crystal & symmetry & theory & lowest zone-center optical phonon frequency (negative if imaginary) [cm-1] & direction-averaged optical dielectric constant & orientationally averaged refractive index in the long-wavelength limit \\
\hline
SiGeO$_{4}$ & No. 65 & PBEsol & 181.5 & 3.886 & 1.971 \\